First-principles data

Compound; Functional; Remark; Adsorption energy ΔE_ads (exothermic negative) [eV]; Formation energy referenced to gas-phase HCl and H2 [eV]
atomic Cl adsorbed on Al/Cu-terminated θ-CuAl2(101); optB88-vdW//rev-vdW-DF2; the same calculation in rev-vdW-DF2 missed its lab check; -3.81; -1.61